Formula & Space group & Functional & Mean hole mass [mₑ] \\
\hline
cubic strontium aluminum niobate (Sr$_2$AlNbO$_6$) & Fm$\bar{3}$m, no. 225 & r2SCAN+rVV10, averaged at 300 K & 1.76 \\